Q: What does r2SCAN give for Bi7InSb8O32 (C2)?
A: The density is 7.96 g/cm³, the energy above competing phases is 31 meV/atom and the cohesive energy is 4.18 eV/atom.